Formula  Space group  System  Method  Remark  Result
ZrSe2  I41/amd  -  LDA  doubtful: it includes the strain energy of another functional's geometry  ΔE relative to P21/c 89.44 meV atom⁻¹
face-centered cubic Co  -  no spin  PBEsol  doubtful: it includes the strain energy of another functional's geometry  ΔE vs. the FM-initialized calculation 127.0 meV per Co atom
Ge<sub>3</sub>P<sub>4</sub>  Fd-3m  -  PBE  -  cell volume per atom 20 A^3/atom
YIn<sub>4</sub>N<sub>5</sub>  I4/m  +1.5% biaxial strain in the (001) plane  r2SCAN  -  hole eff. mass (directional harmonic avg.) 0.559 m_e; E<sub>strained</sub> − E<sub>unstrained</sub> 5.241 meV atom⁻¹; average in-plane normal stress (+ tensile, − compressive) 4.351 GPa